Calculated properties

MS2 run on AlB2N3 in P3m1 (remark: doubtful: the cell's symmetry or starting geometry may have kept it from a lower structure) finished: N(E) within ~0.4 eV of EF = 0.180 states/eV per atom
DFT-PBE run on T2-Mo5B2Si finished: N(E) within ~0.4 eV of EF = 0.617 states/eV per atom
DFT-PBEsol run on CuGaSTe in Aem2 finished: N(E) within ~0.4 eV of EF = 0.109 states/eV per atom
RPBE run on Fe5B2Si in I4/mcm, uniaxial ε_[001] = +1.5%, ε⊥ = 0 finished: N(E) within ~0.4 eV of EF = 0.814 states/eV per atom, DOS spin polarization near EF = -41.03 %, max. atomic spin moment ms = 2.146 μB
DFT-PBE run on PdNi6Cu2Sn3 in P-3m1, (0001)-plane biaxial strain: -1.5% finished: N(E) within ~0.4 eV of EF = 0.551 states/eV per atom
PBE+D3(BJ) run on WMo2ReS8 in P3m1 finished: N(E) within ~0.4 eV of EF = 0.257 states/eV per atom, DOS spin polarization near EF = 7.16 %, max. atomic spin moment ms = 0.163 μB
DFT-PBE run on HfNbO4 in P21/c (remark: doubtful) finished: N(E) within ~0.4 eV of EF = 0.532 states/eV per atom
rev-vdW-DF2 run on Ti4SiC in Imma finished: N(E) within ~0.4 eV of EF = 0.834 states/eV per atom
DFT-PBE run on Sr2NbRuO6 in I4/m (remark: doubtful) finished: N(E) within ~0.4 eV of EF = 0.299 states/eV per atom, DOS spin polarization near EF = -55.38 %
DFT-PBEsol run on Ti3C2Ge in P63/mmc, -0.8% biaxial strain in the (0001) plane (remark: doubtful: the average over energy may be far from the value at the Fermi level itself, and can even change the other way) finished: N(E) within ~0.4 eV of EF = 0.309 states/eV per atom
DFT-r2SCAN run on Si11C in Cm, [010], [001] shear strain component = +4.5% finished: N(E) within ~0.4 eV of EF = 0.061 states/eV per atom, strain energy = 7.586 meV per atom, τ_shear = 2.957 GPa
DFT-PBEsol run on ordered Ba0.75Sr0.25Si2 in Cmmm, +1.6% equibiaxial strain in (001), other strain components zero finished: N(E) within ~0.4 eV of EF = 0.523 states/eV per atom, strain energy = 4.409 meV per atom, mean in-plane normal stress in the tension-positive convention = 1.722 GPa